Simulation summary

| compound | system | theory | remark | result |
|---|---|---|---|---|
| zinc-blende gallium monophosphide | vacancy on the phosphorus sublattice, charge 0, spin 1/2, about Cs symmetry, nucleus: P with 4 Ga at 2.35 to 2.37 Å, 2.35 Å from the atom with the most spin, mean of 2 alike | r²SCAN on HSE06 geometries | this charge is never the stable one | Voronoi spin population of the atom 0.040 electrons |
| GaF3 (amorphous) | reaction Ga(acac)2* + F* → Ga vacancy + GaF(acac)2(g) at a top Ga atom (originally bonded to 5 F), 1.39 nm² supercell | r²SCAN+rVV10 | not checked against measurements; a state may be metastable; one site of one small amorphous model | E_des of the etch product 3.26 eV |